Computed values

DFT (r2SCAN) gives B bound to the C vacancy in cubic VC [No. 225] (B adjacent to 6 V) (remark: run without spin, though r2SCAN would give the crystal moments) a nearest B–V separation of 2.12 Å and a distance from B to the nearest ideal C lattice site (vacant) of 0.00 Å.